Calculated properties

compound; space group; system; functional; remark; isotropic ²⁹Si hyperfine coupling a [MHz]; axial ²⁹Si hyperfine coupling b (A∥ = a + 2b) [MHz]
beta-trisilicon tetranitride; -; defect pair of a P dopant on a Si site and H at an interstitial site (P(Si)–H(i)), charge +1, spin 1/2, about C1 symmetry, nucleus: Si with 4 N at 1.73 to 1.74 Å, 2.66 Å from the atom with the most spin; DFT-HSE06; "this charge is never the stable one; the isotropic part lacks core polarization"; -2.73; -0.50
diamond cubic Si; Fd-3m; Ga on Si's site next to In on Si's site, charge -1, spin 1/2, about C3v symmetry, nucleus: Si with 4 Si at 2.35 to 2.36 Å, 3.65 Å from the atom with the most spin, mean of 3 alike; PBEsol on HSE06 geometries; the isotropic part lacks core polarization; -22.4; -3.74
4H-SiC; P63mc; O on C's site, 4H polytype, charge +1, spin 1/2, on the hexagonal site of C, about Cs symmetry, nucleus: Si with 4 C at 1.87 to 1.89 Å, 2.89 Å from the atom with the most spin; r2SCAN on HSE06 geometries; the isotropic part lacks core polarization; -23.5; -2.08
α-quartz silicon(IV) oxide; -; Ir at an interstitial site (Ir(i)), charge +1, spin 1, about C2 symmetry, nucleus: Si with 4 O at 1.59 to 1.67 Å, 2.87 Å from the atom with the most spin, mean of 2 alike; DFT-HSE06; the isotropic part lacks core polarization; 1.49; -0.47